Calculated properties

formula; case; method; remark; result
amorphous SiO2 with a surface OH density of 4.1 nm⁻²; "C atom (in C7H9O2Si; bonded to 3 H and O) of the adsorbed product of the step O-SiPh(OMe)2* + H2O → O-SiPh(OH)(OMe)* + MeOH (earlier: SiPh(OMe)3 binds at O-H and loses OMe as MeOH), coverage 0.69 per nm²"; HSE06 ΔSCF on r²SCAN+rVV10 geometries; "its lab check passed, but had no case like this; one small patch, and a learned potential made the glass; the surface is metastable, as it has a lower form; the product may have lower forms"; C 1s core ionization energy (relative to the vacuum level of the surface with no adsorbate, calibrated using one experimental peak) 292.49 eV
bare Ru(0001) slab; "C atom (in C12H10Mo; bonded to H, 2 C and Mo; one of 7 alike) of reacted Mo(C6H6)2 (split into C12H10Mo (on Ru) and 2 × H (on Ru)), coverage 0.99 per nm²"; RPBE ΔSCF on r²SCAN+rVV10 geometries; "its lab check passed, but had no case like this; other products may be lower"; C 1s core-level binding energy relative to E_F (calibrated against one experimental peak) 284.68 eV
hydroxylated α-Al2O3(0001), with 15.3 bridging OH per nm²; "C atom (in C13H17HfO; bonded to 3 C) of the adsorbed product of the step O-H* + Hf(MeCp)2Me(OMe) → O-Hf(MeCp)2(OMe)* + CH4, coverage 0.73 per nm²"; PBEsol ΔSCF on r²SCAN+rVV10 geometries; "its lab check passed, but had no case like this; the product may have lower forms"; C 1s core ionization energy (relative to the vacuum level of the surface with no adsorbate, calibrated using one experimental peak) 287.41 eV
Mo(110), with half a layer of O in threefold hollows (2×1); "C atom (in C3H9Si; bonded to 3 H and Si; one of 3 alike) of reacted SiHMe3 (split into C3H9Si (on O) and H (on Mo)), coverage 0.89 per nm²"; r²SCAN ΔSCF on r²SCAN+rVV10 geometries; "its lab check passed, but had no case like this; other products may be lower"; C 1s core-level binding energy relative to E_F (calibrated against one experimental peak) 284.10 eV